Computed values

1. LaHfSbO6 in P312: SevenNet-l3i5 (machine-learned potential) bulk modulus B_0 125 GPa
2. Ir4Bi3SbSe4 in R3: PET-MAD-S 1.6 (machine-learned potential) bulk modulus B_0 122 GPa